Computed values

Formula & Space group & Theory & Result \\
\hline
SrCa$_{4}$Mg$_{5}$ & P4/mmm, no. 123 & r²SCAN & energy width ΔE of the hyperbolic window 0.00 eV; average imaginary part of the interband relative permittivity (800–2500 nm) 9.1 \\
BaLaCuO$_{2}$(BO$_{3}$) & P4bm, no. 100 & HSE06 & computed band gap 2.79 eV \\
YScPd$_{4}$Ga$_{2}$ & P$\bar{6}$m2, no. 187 & r²SCAN & free-carrier plasma energy without interband screening 4.94 eV; minimum Drude plasma frequency over polarization directions 3.58 eV; lowest plasmon energy ħω_pl 12.28 eV; −ε$_{1}$/ε$_{2}$ at 633 nm 0.36; solar energy absorption of an opaque layer 39 %; luminous transmittance T$_{lum}$ for a 10 nm thin film 45 % \\
NaLiAc$_{2}$Te$_{4}$ & P2/m, no. 10 & HSE06 & computed minimum vertical gap between the valence and conduction bands 2.06 eV; computed energy gap including spin-orbit interaction 1.82 eV; computed direct gap E$_{g}$,dir with spin-orbit coupling included 1.83 eV \\
Zr$_{2}$Zn & Cmcm, no. 63 & r²SCAN & interband imaginary permittivity ε″ at 0.5 eV 89; interband imaginary permittivity ε″ at 0.75 eV 58; interband imaginary permittivity ε″ at 1 eV 51; interband imaginary permittivity ε″ at 1.25 eV 34; interband imaginary permittivity ε″ at 1.5 eV 26; interband imaginary permittivity ε″ at 2 eV 21 \\
Y$_{2}$In$_{3}$PuTe$_{6}$ & C2/m, no. 12 & r2SCAN+rVV10 & V/N 33.6 A^3/atom \\
Sr$_{4}$Bi$_{2}$O & P2$_{1}$/m, no. 11 & r2SCAN shifted to the HSE06 gap+SOC & refractive index at 589 nm at 13° to the c axis 3.29; index of refraction at 589 nm along a principal axis tilted 34° from a 3.45; RI at 589 nm (along b) 3.60 \\
Ba$_{2}$Sn$_{3}$ & Cmce, no. 64 & r²SCAN & Fermi-level DOS projected onto Ba 5d orbitals (per eV per Ba atom) 0.49; Fermi-level DOS projected onto Sn 5s orbitals (per eV per Sn atom) 0.058; Fermi-level DOS projected onto Sn 5p orbitals (per eV per Sn atom) 0.56 \\